Computed values

silicon (Fd-3m, cubic), Si-site N at a full 60° dislocation, Burgers vector 1/2⟨110⟩, line along ⟨110⟩, glide plane (111), core structure: glide set, with a 5/7 ring and its core atoms paired along the line, one defect per 15.4 Å of line
functional: r2SCAN
d_min(N–X) in bulk, X = any neighboring atom, charge state 0: 1.84 Å
Löwdin partial charge of N in the bulk for the 0 charge state: -0.86 e
Hirshfeld magnetic moment of N in the bulk in charge state 0: 0.07 μB
relaxation volume in the bulk, charge state 0: -18.7 Å3

4H-silicon carbide (P6_3mc, hexagonal), N_C-As_Si, most favourable atomic arrangement for each defect charge
functional: DD-r2SCAN
remark: not checked against measurements
(+/0) thermodynamic transition level above the valence band edge: 1.97 eV
rate of change with pressure of E_T − E_V for the (+1/0) level: 15 meV/GPa
shift per unit pressure of the (+1/0) trap depth measured from the conduction band edge, E_C − E_T: -12 meV/GPa

orthorhombic antimony sulfide, Mn_Sb, 4c Wyckoff site, 5 S neighbors, mean distance 2.70 Å
functional: DD-RSH-CAM
remark: this charge state isn't settled
distance between Mn and its nearest neighbor S in the +1 charge state: 2.54 Å
distance of the Mn atom from the lattice site, charge +1: 0.25 Å
distance between Mn and its nearest neighbor S in the -1 charge state: 2.49 Å
distance of the Mn atom from the lattice site, charge -1: 0.29 Å
distance between Mn and its nearest neighbor S in the -3 charge state: 2.48 Å
distance of the Mn atom from the lattice site, charge -3: 0.10 Å

hydroxylated anatase TiO2(001), with 4.7 terminal OH per nm², Si atom (bonded to H and 3 Cl, and to O of the surface) of intact adsorbed SiHCl3, coverage 0.78 per nm²
functional: r2SCAN ΔSCF on r2SCAN+rVV10 geometries
remark: its lab check passed, but had no case like this; the real surface's full reconstruction is left out
binding energy E_b of the silicon 2p3/2 level with respect to the vacuum level of the surface without adsorbates (calibrated to one measured line): 108.09 eV

initially bare Ir(100), after adsorbing 6.8 I per nm², removal of one surface atom as Ir(g), 1.18 nm² cell
functional: r2SCAN+rVV10
remark: not checked against measurements; an upper bound
removal energy at the easiest site found, with any ligands taken from the surface: 7.91 eV

P42/nmc-phase Hf0.5Zr0.5O2 (tetragonal), epitaxially strained to the (101) plane of the polar phase at 0% biaxial strain, in its own lowest-energy orientation, single Hf16Zr16O64 SQS
functional: r2SCAN
remark: the same calculation in r2SCAN+rVV10 missed its lab check
total energy difference with respect to the Pca2_1 ferroelectric film: 57.6 meV per formula unit

wurtzite ZnO (P63mc), Au on Zn's site, net spin 1 μB at charge +2 and 0 μB at charge +1
functional: HISS
remark: such barriers missed their lab check, and real ones can be far lower
E_b,n (classical, CC diagram, q = +2 before capture): 1.19 eV
electron capture barrier from Marcus theory (initial charge state +2): 1.64 eV
classical hole-capture energy barrier from the crossing of the configuration-coordinate curves, initial charge +1: 0.03 eV
Marcus barrier height for hole trapping at the defect with charge +1: 0.04 eV

aluminum (100) (clean starting surface, added fluorine coverage 0.8 nm⁻²), recoil ejection of F from the surface, outward normal impulse on an outermost fluorine atom bound to the surface via 2 aluminum neighbors, 1.27 nm² simulation cell at 0 K
functional: r2SCAN molecular dynamics
remark: not checked against measurements; the fragment may still share charge with the slab where its flight was stopped
estimated residual outward kinetic energy of F after escape, for a recoil energy of 5.873 eV: 0.12 eV

reaction Ni(CH2CHCH2)(Cp)* → Ni(CH2CHCH2)* + (Cp)* on Si-terminated NiSi2(111) precovered with 15.6 Ni per nm², A = 1.15 nm²
functional: rev-vdW-DF2
remark: this method missed its lab check on clean surfaces' barriers; close to its periodic image, so may depend on the cell's size; it binds differently on the clean surface; the clean surface's value is doubtful
change in apparent activation energy relative to the clean surface, both measured from the gas phase: -1.02 eV

polar orthorhombic (Pca21) Hf0.25Zr0.75O2 with Si on 3.12% of the cation sites, stress-free, one quasi-random Zr24Hf7SiO64 cell, lowest unconstrained path found for polarization reversal in 32 formula units
functional: r2SCAN
remark: not checked against measurements
energy barrier for polarization reversal: 6.2 meV per formula unit

the reactant complex of the gas-phase ligand exchange HfH3F + AlH3 → HfH4 + AlH2F, singlet
functional: PW6B95-D3(BJ)//ωB97X-D3(BJ)
remark: not checked against measurements
H − H(separated reactants) at 298 K: -181.5 kJ mol⁻¹

bulk solid phase of SrF2 (Fm-3m), etch reaction SrF2(s) + CF3COOH(g) → SrF(CF3COO)(g) + HF(g)
functional: HSE06-D3(BJ)//r2SCAN+rVV10
remark: only r2SCAN+rVV10 has a lab check's verdict
net reaction energy per atom removed: 3.98 eV

H_i near the a-HfO2/1L-WS2 interface, 0.4 Å into the monolayer WS2 from interface 2, bonded to 1 O at charge +1, bonded to 1 Hf at charge -1, Fermi level at the VBM of monolayer WS2, against H2 molecules
functional: HISS
remark: one site in one model; not checked against measurements
E_f (q = 0): 1.94 eV
E_f (q = -1): 3.46 eV

gaseous SiHClBr2, name: dibromochlorosilane
functional: binary-encounter-Bethe (BEB) theory on G0W0 levels//ωB97X-D3(BJ)
remark: not checked against measurements
electron energy at which the ionization cross section peaks: 64 eV

amorphous phase of In-Ga-Zn-O with 1:4:1 cation stoichiometry, O atom (bonded to 1 In, 2 Ga and 1 Zn; 3.71 Å from the defect) at an O vacancy (charge 0; the missing O was bonded to 2 Ga and 1 Zn; nearest metals Ga at 1.6 Å, Zn at 1.7 Å, Ga at 2.2 Å, Ga at 2.6 Å and In at 3.3 Å)
functional: r2SCAN
remark: such values missed their lab check; a learned potential made the glass; the sign means little, as η is near 1
electric quadrupole coupling constant C_Q of the O-17 nucleus: 1.71 MHz
asymmetry parameter η of the electric field gradient tensor: 0.94

amorphous phase of In-Ga-Zn-O with 2:3:1 cation stoichiometry, Ga atom (bonded to 4 O; 3.90 Å from the defect) at an O vacancy holding one H (charge +1; as H on metal; the missing O was bonded to 1 In, 1 Ga and 1 Zn; nearest metals In at 1.7 Å, Zn at 2.1 Å, Ga at 2.4 Å, In at 3.2 Å and In at 3.4 Å)
functional: LAK on r2SCAN geometries
remark: such values missed their lab check; a learned potential made the glass; includes a lasting rearrangement of the glass
⁷¹Ga QCC (C_Q): 20.3 MHz

a single Zn adatom on Zr(0001)
functional: r2SCAN+rVV10
remark: this method missed its lab check on metal adatoms; the slab's magnetism may be an artefact
E_ads (vs. isolated atom, negative = bound): -1.854 eV

a free-standing (100) film of 8 cation layers cut from tetragonal (P42/nmc) HfO2, indexed on a 3.6 × 3.6 × 5.2 Å cell, 2×1 cell, bare
functional: r2SCAN+rVV10
remark: not checked against measurements; it may have no barrier to the lower form; only metastable
mean cation Bader charge Q_B in cation layer 1 from the higher-vacuum-level side: 2.57 e
mean cation Bader charge Q_B in cation layer 2 from the higher-vacuum-level side: 2.65 e
mean cation Bader charge Q_B in cation layer 3 from the higher-vacuum-level side: 2.66 e
mean cation Bader charge Q_B in cation layer 4 from the higher-vacuum-level side: 2.67 e
mean cation Bader charge Q_B in cation layer 5 from the higher-vacuum-level side: 2.67 e
mean cation Bader charge Q_B in cation layer 6 from the higher-vacuum-level side: 2.67 e

Si–Ge bond cleavage in Si(GeH3)(OH)2-GeH3 (a cluster model of SiGe) by F⁻ in aqueous solution, cluster-continuum, 1 added explicit waters, etchant at 1 M, addition–elimination via an adduct
functional: PBE0-D3(BJ)/SMD//B3LYP-D4
remark: this method missed its lab check; with so few waters the separated reactants lie too high, so the etchant seems too reactive
ΔG(separated reactants → product complex) at 25 °C: -79.9 kJ mol⁻¹

HCOOH* → CHOH* + O* on Mo(321) already carrying 3.6 × 10¹⁴ N(CH3)2/cm², A = 1.11 nm²
functional: rev-vdW-DF2
remark: this method missed its lab check on clean surfaces' barriers; an adsorbed state may be short-lived
reverse barrier height, E_b,rev, from products at infinite separation on the surface: 1.43 eV

ScAl (Pm-3m, cubic), Nb_Al, chemical-potential range limited by precipitation of the pure elements or by vacancies forming spontaneously, without other compounds as competing phases
functional: r2SCAN
remark: not checked against measurements
dissolution energy of Nb from bulk Nb (Sc-rich): -0.72 eV
dissolution energy of Nb from bulk Nb (Al-rich): 0.26 eV

reaction Rh(C2H4)2(acac)* → Rh(C2H4)2* + acac* on Rh(211) precovered with 11.2 B per nm², 1.78 nm² cell, acac: acetylacetonate
functional: r2SCAN+rVV10//rev-vdW-DF2
remark: the same calculation in rev-vdW-DF2 missed its lab check on clean surfaces' barriers; the slab's lower magnetic state isn't used; it binds differently on the clean surface
change in apparent activation energy relative to the clean surface, both measured from the gas phase: 0.05 eV

gas-phase abstraction Mo((CH3)3CN)2(N(CH3)2)2 + OH → Mo((CH3)3CN)2(CH3NCH2)(N(CH3)2) + H2O
functional: ωB97X-D3(BJ)
Hirshfeld partial charge on the Mo atom of the first product: 0.75 e
O-H distance (new bond, second product): 0.96 Å
MBO of the newly formed O–H bond in product 2: 1.00
Hirshfeld charge of the oxygen atom in the second product: -0.33 e

CoSi2(111) (bare, Si-Co-Si termination), surface Co atom (bonded to 7 Si, and to Si of the adsorbate; 0.5 Å below the adsorbate-free surface's top heavy atom) beside intact adsorbed SiH3, coverage = 0.91/nm2
functional: r2SCAN ΔSCF on r2SCAN+rVV10 geometries
remark: its lab check passed, but had no case like this
Co 2p3/2 binding energy shift relative to the substrate peak: 0.18 eV
Co 2p3/2 BE shift from the substrate line (initial-state part only): 0.24 eV
final-state component of the Co 2p3/2 CLS (referenced to the substrate line): -0.06 eV